First-principles data

We ran r²SCAN on the MgHf$_{2}$Ti$_{3}$N$_{6}$(131) surface in #12 and found that its γ$_{surf}$ is 1.5 J/m2.
We ran r²SCAN on the ordered Mg$_{3.25}$Zn$_{1.75}$SbO$_{7}$F(112) surface in #121 (remark: may be polar) and found that its γ$_{surf}$ is 1.2 J/m2.